* the gas-phase protolysis YCp3 + N2H4 → Y(NH2NH)Cp2 + CpH: ωB97X-D3(BJ) Y-N distance (new bond in the first product) 2.17 Å, Y-N Mayer bond order (new bond in the first product) 1.11, Hirshfeld charge on the Y in the first product 0.57 e, H-C distance (new bond in the second product) 1.11 Å, H-C Mayer bond order (new bond in the second product) 0.92